Simulation summary

r²SCAN+rVV10 predicts that the etch step *Ga + *OH + HF(g) → *Ga-F + H2O(g) (HF turning OH into H2O; once the site has reacted with 1 HF) on pristine (010) facet of β-phase Ga2O3 (1.37 nm² cell) (remark: the surface is metastable, as it has a lower form) has a bond length d_Ga–F in the product for the bond formed in the reaction of 1.92 Å.